Simulation summary

ordered CaHf₀.₅Zr₀.₅N₂ (space group P2/m, No. 10)
functional: DFT-LDA
ΔE_f: -1.97 eV/atom

CsTlCuAgBr₃Cl (space group P1, No. 1)
functional: DFT-LDA
remark: doubtful: it includes the strain energy of another functional's geometry
ΔE_f: -0.94 eV/atom

Ti₂NiB₂ (space group P4/mbm, No. 127)
functional: vdW-DF-cx
remark: doubtful: it includes the strain energy of another functional's geometry
ΔE_f: -0.82 eV/atom

VB₂F₈ (space group C2/m, No. 12)
functional: HSE06+D3(BJ)
ΔE_f: -2.98 eV/atom

La₂RhPtGa₆ (space group Amm2, No. 38)
functional: DFT (PBEsol)
ΔE_f: -0.78 eV/atom

Pt₂AuAl (space group P4/mmm, No. 123)
functional: DFT (r2SCAN)
ΔE_f: -0.58 eV/atom

Ir4N (space group Pm-3m)
functional: DFT (r2SCAN)
ΔE_f: 0.84 eV/atom

Hf₄GaP (space group I422, No. 97)
functional: SevenNet-0 (machine-learned potential)
ΔE_f: -0.69 eV/atom

Ba₂AuP (space group R-3m, No. 166)
functional: PET-OMAD-S (machine-learned potential)
ΔE_f: -0.80 eV/atom

SrPdAu₄ (space group P-6m2, No. 187)
functional: r2SCAN+SOC
ΔE_f: -0.54 eV/atom

Ba₆ZrO₈ (space group Fm-3m, No. 225)
functional: DFT-LDA
remark: doubtful: it includes the strain energy of another functional's geometry
ΔE_f: -3.12 eV/atom

BaRuNiGe₂ (space group I-4m2, No. 119)
functional: hybrid DFT (HSE06)
ΔE_f: -0.53 eV/atom

Au₂GeS₃ (space group Cmc2₁, No. 36)
functional: DFT (r2SCAN)
ΔE_f: -0.24 eV/atom

ZrNbSb (space group I4/mmm, No. 139)
functional: r2SCAN+SOC
ΔE_f: -0.63 eV/atom

CaWS₄ (space group I4₁/a, No. 88)
functional: DFT-LDA
ΔE_f: -0.99 eV/atom

ordered KMg₀.₅Cd₀.₅P (space group P-4m2, No. 115)
functional: WC
ΔE_f: -0.54 eV/atom